First-principles data

Fe6RuIr (space group P-6m2), superlattice with a 1 + 1 repeat; r2SCAN meta-GGA; mean atomic volume: 10.9 Å³ per atom
Cu3AsSe2S2 (space group Cmm2), superlattice with a 1 + 1 repeat; r2SCAN meta-GGA; enthalpy of formation: -0.23 eV per atom
Hf2NiCu3AlGa (space group P3m1), superlattice with a 2 + 2 repeat; PET-OMat-S (machine-learned potential); mean atomic volume: 15.0 Å³ per atom
Pd2AuSn (space group Fm-3m); HSE06 hybrid DFT (remark: doubtful: it includes the strain energy of another functional's geometry); enthalpy of formation: -0.52 eV per atom
Zr2InAl (space group Cmmm); r2SCAN meta-GGA; mean atomic volume: 20.7 Å³ per atom
NaCuMnSe2 (space group P3m1); r2SCAN meta-GGA; mean atomic volume: 21.0 Å³ per atom
CaMgSn2O6 (space group C2/m), superlattice with a 2 + 2 repeat; DFT (PBEsol); mean electronic dielectric constant ε∞: 4.329; directionally averaged long-wavelength refractive index: 2.080
NbMo3 (space group P4/mmm); DFT (PBEsol); mean atomic volume: 15.8 Å³ per atom
LaAgCdP2 (space group P3m1); RPA@r2SCAN; enthalpy of formation: -0.75 eV per atom
TiRhCu2Ni2 (space group Imm2), 1 + 1 superlattice; HSE06 hybrid DFT; Voigt–Reuss–Hill shear modulus: 75.06 GPa; Hill-averaged Young's modulus: 198.9 GPa; maximum zone-centre vibrational frequency of the computational cell: 414.6 cm^-1; Voigt-Reuss-Hill Poisson ratio ν_VRH: 0.325; isotropic aggregate VP: 5.679 km s⁻¹; polycrystalline shear wave velocity: 2.893 km s⁻¹
Sc4Co3Ga (space group P4/mmm); r2SCAN meta-GGA; mean density of states in a window of roughly ±0.4 eV centred on EF: 0.395 states/eV per atom; electron spin polarization in an energy window around EF: 16.26 %; highest spin magnetic moment among all atomic sites: 1.185 μB
TaRhCu (space group I4mm); r2SCAN meta-GGA; enthalpy of formation: -0.30 eV per atom
La2Lu2SiGeO (space group P4/mmm), superlattice with a 2 + 2 repeat; DFT (PBEsol); mean atomic volume: 22.4 Å³ per atom
ordered TiSe0.5S0.5 (space group P-6m2), superlattice with a 4 + 4 repeat; GFN1-xTB (tight binding); mean density of states in a window of roughly ±0.4 eV centred on EF: 3.150 states/eV per atom
NbCoSi (space group F-43m); MS2; harmonic mean of the directional hole effective masses: 0.571 m₀
Nb5RuSiGe (space group Pmm2), superlattice with a 1 + 1 repeat; MACE-MPA-0 (machine-learned potential); Voigt–Reuss–Hill shear modulus: 78.76 GPa; Hill-averaged Young's modulus: 209.3 GPa; maximum zone-centre vibrational frequency of the computational cell: 281.6 cm^-1; Voigt-Reuss-Hill Poisson ratio ν_VRH: 0.329; isotropic aggregate VP: 6.036 km s⁻¹; polycrystalline shear wave velocity: 3.050 km s⁻¹